Computed values

Task: estimate the DFT-HSE06 result for C on N's site with added H near the interface of Al2O3 on GaN(0001) (1.5 Å into the GaN from interface 1, the Ga face, (0001), of GaN against Al2O3) (remark: one site in one model; its depth differs with its charge; this method missed its lab check).
Answer: C-13 A_iso for the atom with the most unpaired spin in the +1 charge state 36.1 MHz

Q: What does DFT-HSE06 give for C on O's site with added H near the interface of amorphous HfO2 on amorphous InGaZnO4 (3.1 Å into the amorphous InGaZnO4 from interface 1) (remark: one site in one model; its depth differs with its charge; this method missed its lab check)?
A: The C-13 A_iso for the atom with the most unpaired spin in the +2 charge state is 86.3 MHz.

Q: What does DFT-HSE06 give for a regular C-C bond with added H and OH near the interface of SiO2 on the polar faces of 4H-SiC (model 4) (1.1 Å into the 4H-SiC from interface 1, the Si face, (0001), of 4H-SiC against SiO2) (remark: one site in one model; the passivant doesn't stay bonded at the defect; the defect moves or rebonds away from this site; its depth differs with its charge; this method missed its lab check)?
A: The C-13 A_iso for the atom with the most unpaired spin in the -1 charge state is 97.8 MHz.